First-principles data

With MACE-MPA-0 (machine-learned potential), we obtain for the (010) surface of ZrGeO4 in Cmmm (16.7 Å film) an E_surf of 0.93 J/m².
With GLLB-SC, we obtain for a sheet of Mo2SSe3 in P21/m (1 layer) a hole effective mass mh* harmonically averaged over directions of 0.634 m_0.
With r2SCAN+D4, we obtain for the (010) face of β-Ag2Te (6.6 Å film) (remark: doubtful: it includes the strain energy of another functional's geometry) an E_surf of 0.42 J/m².
With SevenNet-l3i5 (machine-learned potential), we obtain for ordered Mg0.625Zn0.375 in Amm2, #38 a V/N of 19.3 Å3/atom.
With GGA-PBEsol, we obtain for the (100) face of WCu in P4/nmm, #129 (9.5 Å film) an average nearest-neighbor distance of 2.478 Å, a slab thickness between the outermost nuclei of 7.721 Å and a smallest interatomic separation of 2.444 Å.
Calculations on Hf2ZrIn3C6 in P2/m, #10 with PET-OMAD-S (machine-learned potential) yield a V/N of 13.0 Å3/atom.
With HSE06@PBE, we obtain for the (110) face of ordered Sn0.5Si0.5C in I-42d, #122 (10.1 Å film) a CBM depth below vacuum of 4.39 eV.
With LDA, we obtain for the neutral point defect Pb(Ca) in CaPbTi2O6 in P4mm, #99 (40-atom cell, from the pure elements) a formation energy of 4.36 eV.
With GGA-PBEsol, we obtain for the (100) surface of Ga4AlBi5 in Imm2 (6.7 Å film) a vacuum work function of 4.35 eV.
Calculations on TaRu2Al in P4/mmm with GGA-PBEsol yield a lowest optical phonon frequency at Γ (imaginary shown as negative) of 138.7 1/cm.
Calculations on the (11-20) face of ordered Ga0.5Al0.5N in P3m1, #156 (6.3 Å film) with PBE0@PBE yield a calculated Eg^dir of 4.259 eV.
With SCC-DFTB (tight binding), we obtain for the neutral point defect Si(i) in BC8 Si (32-atom cell, from the pure elements) a formation energy of 4.57 eV.